pair of neutral He and As atoms in vacuum, lowest electronic state found, positive if the As end is positive by scalar-relativistic r2SCAN → dipole moment at R = 2.2 Å -0.68 D, dipole moment at R = 2.4 Å -0.46 D, dipole moment at R = 2.6 Å -0.31 D, dipole moment at R = 2.8 Å -0.20 D, dipole moment at R = 3 Å -0.13 D
HfO2-covered Si(001), O atom (bonded to 3 Hf at 1.99 to 2.32 Å; 3.3 Å from the defect's centre; 3.0 Å into the amorphous HfO2 from the interface) at an O vacancy (charge +2; 4.2 Å into the amorphous HfO2 from the interface) in a stack by r2SCAN ΔSCF on HSE06 geometries (remark: atoms' shifts narrowly missed their lab check; one small model of the interface; includes a wider rearrangement of the stack; atoms move off their sites; the defect has rebonded away from its first site; not converged with the cell's size) → O 1s core-level shift (CLS) referenced to the same atom in the defect-free cell 1.15 eV
amorphous InGaZnO4 (cooled at 270 K/ps), O atom (bonded to 1 Ga and 3 Zn; 3.47 Å from the defect) at interstitial H (charge -1; as a hydroxyl; nearest metals Zn at 2.4 Å, Ga at 2.4 Å, Ga at 2.5 Å, In at 2.7 Å and Zn at 2.7 Å) by HSE06 on r2SCAN geometries (remark: such values missed their lab check; a learned potential made the glass; the structure isn't a minimum in HSE06; it may ionize in a larger cell; metals trap two of the electrons, and in HSE06 such forms are almost never as stable as charge +1) → C_Q(¹⁷O) 2.13 MHz
clean ruthenium (0001) surface, bis(ethylcyclopentadienyl)ruthenium adsorbed on a full inhibitor layer of 3-hexyne (bound by hexyne → C6H9* + ½ H2; 3.2 per nm²), 1.57 nm² cell by r2SCAN+rVV10 → shortest H···H distance between the molecule and an inhibitor 2.15 angstrom, vertical position of the precursor's Ru atom relative to the topmost non-hydrogen atom of the unperturbed layer, positive above 2.7 angstrom, Bader charge of the adsorbate 0.01 e
the gas-phase ion-pair formation e⁻ + PEt → P⁻ + C2H5⁺ + e⁻ by CCSD(T)//ωB97X-D3(BJ) (remark: not checked against measurements) → thermodynamic threshold energy at 0 K 9.92 eV
H/Si(111) at a coverage of one H on every top-layer Si atom, etch step (*Si)GeH2F + H2O(g) → *SiH + GeH2F(OH)(g) (H2O breaking the last Ge-Si back bond), 1.15 nm² cell by transition-state theory on RPBE//r2SCAN+rVV10 (remark: r2SCAN+rVV10 missed its lab check on barriers) → log10(r/s⁻¹) for barrier crossing per vacant site from the gas at 1 Torr and 25 °C -25.2, log10(r/s⁻¹) for barrier crossing per vacant site from the gas at 1 Torr and 250 °C -13.4, log10(r/s⁻¹) for barrier crossing per vacant site from the gas at 1 Torr and 600 °C -7.0
Ce-substituted ZrO2 with the tetragonal P42/nmc structure and an Ce cation fraction of 6.25%, clamped to the polar phase's (001) plane at -3% biaxial strain, in its own lowest orientation, one quasi-random Zr30Ce2O64 cell by LDA (remark: the same calculation in r2SCAN+rVV10 missed its lab check) → direction-averaged clamped-strain static permittivity 33.8, static relative permittivity perpendicular to the film (constant strain, fourfold axis normal to the film) 21.0, lowest eigenvalue of the clamped static dielectric tensor 21.0, second-largest principal static permittivity at constant strain 37.0, highest principal static relative permittivity at constant strain 43.4
C_W in WSi2(112) (tetragonal, Si-terminated, site depth 3.1 Å), C relaxes off the site by rev-vdW-DF2 (remark: this method missed its lab check on pure metals; a host atom moved far off its site; metastable, as a structure with a displaced host atom lies lower) → formation energy of substitutional C at the W site with respect to CH4(g) − 2 H2(g) and W(s) 5.30 eV
tungsten (W) (Im-3m), (4 3 -1) face, unreconstructed, vicinal to (110) by RPBE on rescaled PBEsol geometries (remark: not checked against measurements) → specific surface energy 3.3 J/m²
splitting of SiBr3CH3* into SiBr3* and CH3* on the C54-TiSi2(111) surface with silicon as the outermost layer by harmonic transition-state theory on RPBE//rev-vdW-DF2 (remark: the reactant is unbound in this method, so this means little) → log10 of the forward rate coefficient in s⁻¹ at 200 °C -5.5, log10 of the forward rate coefficient in s⁻¹ at 300 °C -2.2, log10 of the forward rate coefficient in s⁻¹ at 400 °C 0.1
Pt2Mo (Immm) by PBEsol (remark: not checked against measurements; the lattice has imaginary phonons at 295 K in one or more functionals) → ballistic conductance per unit area across the (001) plane 0.628 ×10¹⁵ S/m², ballistic conductance per unit area across the (100) plane 1.25 ×10¹⁵ S/m², ballistic conductance per unit area across the (010) plane 0.772 ×10¹⁵ S/m², ballistic conductance per unit area across the (110) plane 1.11 ×10¹⁵ S/m², ballistic conductance per unit area across the (101) plane 1.21 ×10¹⁵ S/m², ballistic conductance per unit area across the (011) plane 0.744 ×10¹⁵ S/m²
gaseous NbS, name: niobium monosulfide by PBE0-D3(BJ)//ωB97X-D3(BJ) (remark: not checked against measurements; a ground state's spin is unsure) → AEA 1.06 eV, vertical electron detachment energy of the anion 1.08 eV
amorphous 2:2:1 indium-gallium-zinc oxide, Ga atom (bonded to 4 O at 1.82 to 1.89 Å) (the higher in coupling of 2 such), defect-free, quenched sample 1 by r2SCAN with semicore states (remark: such values missed their lab check; a learned potential made the glass) → C_Q(⁷¹Ga) 10.1 MHz
single Mo atom on freestanding pristine monolayer 1H-NbS2 by RPBE on rev-vdW-DF2 geometries (remark: not checked against measurements) → penetration barrier through the sheet from the landing site 1.90 eV, cross-layer diffusion barrier from the global-minimum site 2.08 eV
AlLu2Si2 (Immm), r2SCAN structure, axes a < b < c by r2SCAN + Boltzmann transport with a constant mean free path (remark: this method missed its lab check; so anisotropic that a polycrystal's value can lie far from the mean) → low-field Hall coefficient R_0 for H ∥ a at T = 295 K 4.64 ×10⁻¹⁰ m³/C, weak-field ordinary Hall coefficient at 295 K with the magnetic field along the b axis 5.34 ×10⁻¹⁰ m³/C, low-field ordinary R_H (295 K, H ∥ c) 2.81 ×10⁻¹⁰ m³/C, direction-averaged initial slope dρ_H/dB of the ordinary Hall resistivity at 295 K (negative if electron-like) 4.27 ×10⁻¹⁰ m³/C
amorphous SiO2 with 4.1 OH per nm², reaction OH* + Si(nBu)(OH)3 → C4H11O3Si* + H2O (Si(nBu)(OH)3 = butyltrihydroxysilane), 1.45 nm² cell by optB88-vdW//r2SCAN+rVV10 (remark: not checked against measurements; one patch of a glass that a learned potential made; the reference surface relaxed to a lower form; the slab has a lower form) → reaction energy before product desorption, relative to the separated reactants -0.95 eV, E(separated products) − E(separated reactants) -0.68 eV, energy required to desorb the gaseous product 0.27 eV
single Cu adatom on Mo(110) covered by one pseudomorphic Ag layer by PBEsol (remark: the same calculation in r2SCAN+rVV10 missed its lab check on metal adatoms; the clean slab's structure differs between functionals; the added element's arrangement is assumed) → adatom adsorption energy, E_ads = E(slab+atom) − E(slab) − E(atom) -2.987 eV
gas-phase reaction SiMe3(OPh) → SiMe3 + OPh by ωB97M(2)//PBE0-D3(BJ) (remark: not checked against measurements) → BDE_298 429.7 kJ/mol
titanium mononitride (TiN) (Fm-3m), in compression along [111], other stresses relaxed by PBEsol → true compressive stress at 12% compression 52.7 GPa, true compressive stress at 14% compression 60.0 GPa, true compressive stress at 16% compression 65.9 GPa, true compressive stress at 18% compression 69.4 GPa, true compressive stress at 19.1% compression 69.8 GPa, true compressive stress at 20% compression 69.8 GPa
Si(CH3)3* → Si(CH3)2* + CH3* on Al-terminated θ-CuAl2(001) by r2SCAN+rVV10//rev-vdW-DF2 (remark: not checked against measurements) → ΔE_rxn (species adsorbed separately) -0.13 eV
C (Fd-3m), Ba on C's site, neutral, 1e20 defects/cm³ by r2SCAN + T-matrix and Boltzmann transport (remark: this method missed its lab check) → mode-averaged phonon scattering rate at 4 THz due solely to defect-induced mass disorder 9.7 ns⁻¹, mode-averaged phonon scattering rate at 6 THz due solely to defect-induced mass disorder 270 ns⁻¹, mode-averaged phonon scattering rate at 8 THz due solely to defect-induced mass disorder 640 ns⁻¹, mode-averaged phonon scattering rate at 12 THz due solely to defect-induced mass disorder 92 ns⁻¹, mode-averaged phonon scattering rate at 16 THz due solely to defect-induced mass disorder 58 ns⁻¹, mode-averaged phonon scattering rate at 24 THz due solely to defect-induced mass disorder 76 ns⁻¹
gaseous SiH(NSi2H6), name: (disilylamido)hydridosilicon by binary-encounter-Bethe (BEB) theory on Hartree-Fock orbitals with an ωB97M-V threshold (remark: not checked against measurements) → total ionization cross section at an incident electron energy of 10 eV 0.339 Å², total ionization cross section at an incident electron energy of 12 eV 0.938 Å², total ionization cross section at an incident electron energy of 15 eV 2.51 Å², total ionization cross section at an incident electron energy of 20 eV 5.86 Å², total ionization cross section at an incident electron energy of 30 eV 10.4 Å², total ionization cross section at an incident electron energy of 50 eV 13.4 Å²
β-Si3N4(0001) slab terminated by 6.0 NH2 and 6.0 NH per square nanometer of surface, Hf atom (bonded to 4 O, and to N of the surface) of intact adsorbed Hf(OEt)4, coverage 0.67 per nm² by PBEsol ΔSCF on r2SCAN+rVV10 geometries (remark: its lab check passed, but had no case like this; its calibration, in a metal, may not carry over; less sure for a transition metal in a compound) → Hf 4f7/2 binding energy (referenced to the vacuum level of the adsorbate-free surface, calibrated to one measured line) 19.76 eV
reaction of NH2OH with Si(OH)3(SiH3) in water to give Si(OH)3(ONH2) and SiH4, undissociated molecules at 1 mol/L in pure water, no explicit solvent by DLPNO-CCSD(T)/CBS//B3LYP-D4 plus ωB97M-V/SMD solvation (remark: checked against only a few measurements) → Gibbs free energy of reaction at 25 °C -112.9 kJ/mol
4H-silicon carbide (P63mc), C–B complex (C_i–B_Si), 4H polytype, charge -1, Cs symmetry by r2SCAN → shortest B–C bond length at the defect 1.482 angstrom, net spin magnetic moment 0 μB
MoS2 + S⁻ channel of DEA to gaseous MoS3 by ωB97M-V//ωB97X-D3(BJ) (remark: not checked against measurements; unsure, as CCSD(T) disagrees) → thermodynamic threshold energy at 0 K 1.87 eV
monoclinic HfO2 (P21/c), Ag on Hf's site, net spin 1 μB at charge 0 and 0 μB at charge -1 by HSE06 (remark: one charge is never the lowest (negative U); the host also self-traps holes; from an extrapolated curve; such barriers missed their lab check, and real ones can be far lower) → classical barrier to hole trapping by the defect in charge state -1, from configuration-coordinate curves 0.00 eV, nonradiative hole capture barrier in the Marcus approximation, charge state -1 before capture 0.01 eV
an isolated pair of neutral Sr and Ba atoms, lowest electronic state found, spin-unrestricted by scalar-relativistic r2SCAN (remark: spin-contaminated, so the true ground state's may differ) → 2M_S at R = 0.6 Å 0.00, 2M_S at R = 1.5 Å 0.00, 2M_S at R = 1.6 Å 0.00, 2M_S at R = 2.6 Å 2, 2M_S at R = 2.8 Å 2, 2M_S at R = 3 Å 2
polar orthorhombic Hf0.5Zr0.5O2 (space group 29) with cation-site La at 6.25% and compensating O vacancies on 1.56% of the O sublattice, (001) film at -3% biaxial strain, one quasi-random Hf15Zr15La2O63 cell, uniform polarization reversal through the tetragonal structure by r2SCAN (remark: not checked against measurements; the tetragonal structure is distorted) → ferroelectric switching barrier 66.5 meV per formula unit, reaction energy of polarization switching, E_final − E_initial, without dopant rearrangement 51.5 meV per formula unit, half of the polarisation reversal 2P_s along the c-axis 54.1 μC/cm²
Al0.67Sc0.33N with 8.33% cation-site Y doping in the layered-hexagonal (h-BN-type) phase, layers held planar, clamped to the wurtzite phase's (0001) plane at 0% biaxial strain, one quasi-random Al28Sc16Y4N48 cell by PBEsol (remark: not checked against measurements) → total energy difference with respect to the wurtzite-phase film 179.2 meV per formula unit
As dangling bond (backed by two Ga) with added H near the interface of Al2O3 on As-terminated GaAs(001), 0.7 Å into the GaAs from interface 1, the upper As-terminated (001) face of GaAs against Al2O3 by HSE06 (remark: one site in one model) → net magnetic moment (spin only) in charge state 0 0.00 μB
amorphous 1:3:6 indium-gallium-zinc oxide, Ga atom (neighbours O at 1.81, 1.84, 1.86 and 1.86 Å; nearest metal Zn at 2.89 Å), defect-free, quenched sample 1 by r2SCAN (remark: not checked against measurements; a learned potential made the glass) → Ga 1s XPS binding energy shift (initial-state approximation) referenced to the mean of all Ga sites in the defect-free film -0.37 eV